CaInO<sub>2</sub>Cl in No. 12 by HISS → calculated widest band gap in the vicinity of the Fermi level 5.294 eV, calculated energy gap between occupied and unoccupied states 5.294 eV
Pt<sub>9</sub>Ge<sub>5</sub>As in No. 6, closely spaced dopants by PBEsol → electronic DOS in a window of about ±0.4 eV centered on the Fermi energy 0.390 states/eV per atom
lanthanum nickel arsenide (LaNiAs<sub>2</sub>) in No. 129, (100) face, thickness t = 4.0 Å by HSE12 → electronic DOS in a window of about ±0.2 eV centered on the Fermi energy 0.246 states/eV per atom
RbH<sub>2</sub>OF in No. 62, (010) face, thickness t = 6.2 Å by r2SCAN → E<sub>vac</sub> − E<sub>CBM</sub> 0.84 eV
MgCdSSe in Cm, (010) surface, 4.2 Å film by HSE06 → surface energy σ 0.35 J m-2
GaAl3As3Sb in Pmm2, neutral As-on-Ga antisite, 32-atom cell by HSE06 → calculated widest band gap in the vicinity of the Fermi level 0.509 eV, calculated energy gap between occupied and unoccupied states 0.509 eV
CsSnBiI<sub>5</sub>Br in No. 9 by PBEsol → Br–neighbour distance averaged over the 2 closest atoms 2.914 Å, I–neighbour distance averaged over the 2 closest atoms 3.147 Å
Pt-In compound Pt<sub>8</sub>In in No. 139, (001) face, thickness t = 3.9 Å by PET-MAD-S 1.6 (machine-learned potential) → surface energy σ 1.90 J m-2